First-principles data

r2SCAN gives Na$_{3}$Ca$_{2}$BiO$_{6}$ (space group Fddd) an electronic part of the relative permittivity at the r²SCAN level of 3.52.
r2SCAN predicts that johachidolite CaAlB$_{3}$O$_{7}$ has an electronic part of the relative permittivity at the r²SCAN level of 3.00.
r2SCAN predicts that ilmenite-type CuVO3 (space group R-3) has an electronic part of the relative permittivity at the r²SCAN level of 17.57.
r2SCAN gives Cu2AlBSe4 (space group I-4) an electronic part of the relative permittivity at the r²SCAN level of 7.82.